Formula & Space group & System & Method & Result & observed \\
\hline
MgZnO$_{2}$ & R3m & fluorine substitutional on oxygen (next to 3 Mg and 1 Zn), biaxial ε$_{∥}$ = +3% in (0001) ({111} in cubic indices), 7.14% F & GGA-PBE & a-axis length 3.369 angstrom; unit-cell edge length c 15.78 angstrom; mean distance between the dopant and its 4 nearest neighbours 2.211 angstrom; volumetric strain based on volume per atom 1.240 % & - \\
WGe$_{2}$ (tungsten digermanide) & Immm & +0.8% biaxial strain in the (100) plane & GGA-PBE & a-axis length 3.326 angstrom; b lattice parameter 3.370 angstrom; unit-cell edge length c 8.357 angstrom & - \\
Mn$_{2}$P (dimanganese phosphide) & P$\bar{6}$2m & - & GGA-PBE & a-axis length 6.086 angstrom; unit-cell edge length c 3.269 angstrom & a = 6.07, c = 3.45 Å (C22 (Fe2P type)) \\
TlBiS$_{2}$ (thallium bismuth sulfide) & R$\bar{3}$m & - & GGA-PBEsol & a-axis length 4.083 angstrom; unit-cell edge length c 21.64 angstrom; mass density 7.614 g/cm3; mean nearest-neighbour distance 2.902 angstrom; separation of the closest pair of atoms 2.830 angstrom & a = 4.15 Å (rhombohedral, hexagonal axes) \\
Ge$_{2}$Si & C2/m & +0.5% in-plane biaxial strain, (001)-oriented (pseudocubic {311}) & GGA-PBEsol & a-axis length 13.14 angstrom; b lattice parameter 3.986 angstrom; unit-cell edge length c 5.576 angstrom & - \\
AlCu & P4/mmm & - & GGA-PBEsol & a-axis length 2.792 angstrom; unit-cell edge length c 3.355 angstrom; mass density 5.748 g/cm3; mean nearest-neighbour distance 2.591 angstrom; separation of the closest pair of atoms 2.591 angstrom & AlCu (body-centered orthorhombic): density = 5.13 g/cm³ \\
VNbO$_{4}$ & P$\bar{4}$2$_{1}$m & - & GGA-PBEsol & a-axis length 4.679 angstrom; unit-cell edge length c 5.895 angstrom & - \\
VCuO4 & Imma & Cr substituting for V, 16.7% Cr & rev-vdW-DF2 & a-axis length 5.676 angstrom; b lattice parameter 6.139 angstrom; unit-cell edge length c 7.532 angstrom; mean distance between the dopant and its 2 nearest neighbours 1.641 angstrom; volumetric strain based on volume per atom -0.215 % & - \\
IrCoCdSi & P4mm & - & GGA-PBEsol & a-axis length 2.835 angstrom; unit-cell edge length c 6.723 angstrom; mass density 12.04 g/cm3; mean nearest-neighbour distance 2.489 angstrom; separation of the closest pair of atoms 2.358 angstrom & - \\
moncheite (platinum ditelluride) & - & antimony substitutional on tellurium, x_Sb = 5.56% & PBE+D3(BJ) & a-axis length 4.048 angstrom; unit-cell edge length c 5.079 angstrom; mean distance between the dopant and its 3 nearest neighbours 2.700 angstrom; volumetric strain based on volume per atom -0.578 % & - \\
NbSnS3Se & Cm & - & r2SCAN+D3(BJ) & a-axis length 13.41 angstrom; b lattice parameter 3.596 angstrom; unit-cell edge length c 13.13 angstrom; mass density 4.641 g/cm3; mean nearest-neighbour distance 2.476 angstrom; conventional unit-cell parameter β 119.1 ° & - \\
ZnSiN$_{2}$ (zinc silicon nitride) & P3m1 & copper substitutional on zinc, substitution level 1/9 & GGA-PBE & a-axis length 3.058 angstrom; unit-cell edge length c 5.291 angstrom; mean distance between the dopant and its 4 nearest neighbours 2.000 angstrom; volumetric strain based on volume per atom -0.583 % & - \\
MnFe2Co & P4mm & - & GGA-PBE & a-axis length 2.835 angstrom; unit-cell edge length c 5.698 angstrom; mass density 8.180 g/cm3; mean nearest-neighbour distance 2.448 angstrom; separation of the closest pair of atoms 2.440 angstrom & - \\
cubic strontium titanate & Pm$\bar{3}$m & nitrogen substitutional on oxygen, substitution level 1/24 & GGA-PBEsol & a-axis length 3.899 angstrom; mean distance between the dopant and its 2 nearest neighbours 1.953 angstrom; volumetric strain based on volume per atom 0.511 % & - \\
W$_{3}$MoO$_{12}$ & P4mm & nitrogen substitutional on oxygen (site 5 of 6), x_N = 8.33% & GGA-PBEsol & a-axis length 5.324 angstrom; unit-cell edge length c 7.923 angstrom; average distance from the dopant site to its nearest neighbor 1.734 angstrom; volumetric strain based on volume per atom 0.867 % & - \\
WMoS$_{3}$Te & Pmn2$_{1}$ & - & PBE+D3(BJ) & a-axis length 3.240 angstrom; b lattice parameter 5.566 angstrom; unit-cell edge length c 12.72 angstrom; mass density 7.292 g/cm3; mean nearest-neighbour distance 2.452 angstrom; average interlayer spacing 6.358 angstrom & - \\